Computed values

Ag3GaPd4 in I4/mmm | GGA-PBEsol | min. optical phonon freq. at Γ (imag. as negative): 98.48 cm^-1
GeNiPd in P-62m | MACE-MPA-0 (machine-learned potential) | min. optical phonon freq. at Γ (imag. as negative): 87.72 cm^-1
La3RuTe in C2/m | GGA-PBEsol | min. optical phonon freq. at Γ (imag. as negative): 43.27 cm^-1
HgMgTe3Zn in Cm | GGA-PBEsol | min. optical phonon freq. at Γ (imag. as negative): 30.13 cm^-1
Ni2P3V in Pmc21 | MACE-MPA-0 (machine-learned potential) | min. optical phonon freq. at Γ (imag. as negative): 82.28 cm^-1
GeLaPPd in P4/nmm | PET-OMat-S (machine-learned potential) | min. optical phonon freq. at Γ (imag. as negative): 61.94 cm^-1
Ag2Br4Pb in C2/m | GGA-PBEsol | min. optical phonon freq. at Γ (imag. as negative): 12.06 cm^-1
La2PtGa in P21/m | GGA-PBEsol | min. optical phonon freq. at Γ (imag. as negative): 44.30 cm^-1
AuCuSi in F-43m | GGA-PBEsol | min. optical phonon freq. at Γ (imag. as negative): 131.1 cm^-1
AgS6V3 in R-3 | r²SCAN | min. optical phonon freq. at Γ (imag. as negative): -54.15 cm^-1
Cu5Ge in C2/m | SevenNet-0 (machine-learned potential) | min. optical phonon freq. at Γ (imag. as negative): 89.45 cm^-1
Fe4RuV5 in P4/mmm | MACE-MPA-0 (machine-learned potential) | min. optical phonon freq. at Γ (imag. as negative): 63.40 cm^-1
CuInSn in P42/mmc | GGA-PBEsol | min. optical phonon freq. at Γ (imag. as negative): 65.16 cm^-1
Cr2Fe5 in I4/mmm | MEAM (force field) | min. optical phonon freq. at Γ (imag. as negative): 120.9 cm^-1
AlF6NaTl2 in Fm-3m | GGA-PBEsol | min. optical phonon freq. at Γ (imag. as negative): 50.50 cm^-1
Cs2H2S4Th in P-1 | GGA-PBEsol | min. optical phonon freq. at Γ (imag. as negative): 35.28 cm^-1
Al3CoCu in R3m | GGA-PBEsol | min. optical phonon freq. at Γ (imag. as negative): 94.45 cm^-1
Ba5Sr2 in R-3m | SevenNet-0 (machine-learned potential) | min. optical phonon freq. at Γ (imag. as negative): 34.92 cm^-1
C4Hf2SiTi in P3m1 | MACE-MPA-0 (machine-learned potential) (remark: doubtful: it relaxed to a cell whose proportions differ from the given one's by over 8%) | min. optical phonon freq. at Γ (imag. as negative): 61.06 cm^-1
Cu5Rh in C2/m | PET-OMat-S (machine-learned potential) | min. optical phonon freq. at Γ (imag. as negative): 124.8 cm^-1
ordered Hg0.4Zn0.6Te in R3m | PET-OMAD-S (machine-learned potential) | min. optical phonon freq. at Γ (imag. as negative): 17.80 cm^-1
Ge4Ir2LaSr in Amm2 | PET-OMAD-S (machine-learned potential) | min. optical phonon freq. at Γ (imag. as negative): 24.81 cm^-1
AuPt2Zn7 in P3m1 | GGA-PBEsol | min. optical phonon freq. at Γ (imag. as negative): 25.33 cm^-1
AgSSe2SrY in Cmcm | PET-OMat-S+D3(BJ) (machine-learned potential) | min. optical phonon freq. at Γ (imag. as negative): 53.60 cm^-1
Rh2Y2Zn in C2/c | PET-OMat-S (machine-learned potential) | min. optical phonon freq. at Γ (imag. as negative): 77.56 cm^-1
ordered WGe0.5Si1.5 in Immm | SevenNet-l3i5 (machine-learned potential) | min. optical phonon freq. at Γ (imag. as negative): 65.39 cm^-1
NiCu2Al2 in Cm | MACE-MPA-0 (machine-learned potential) | min. optical phonon freq. at Γ (imag. as negative): 129.8 cm^-1
Al4As3GaN2 in R3m | PET-OMAD-S (machine-learned potential) | min. optical phonon freq. at Γ (imag. as negative): 46.70 cm^-1
Co2PtSi2 in P4/mbm | MACE-MPA-0 (machine-learned potential) | min. optical phonon freq. at Γ (imag. as negative): 49.60 cm^-1
InSc3Zn2 in P4/mmm | GGA-PBEsol | min. optical phonon freq. at Γ (imag. as negative): 87.04 cm^-1
Sc2As in P4/nmm | GGA-PBEsol | min. optical phonon freq. at Γ (imag. as negative): 120.7 cm^-1
AgScSeSrTe2 in Cmcm | GGA-PBEsol | min. optical phonon freq. at Γ (imag. as negative): 30.03 cm^-1